Simulation summary

Zr₆GaSi (P6̄m2, #187) by optB88-vdW => density of electronic states g(E) within roughly 0.2 eV on either side of the Fermi level 0.647 states/eV per atom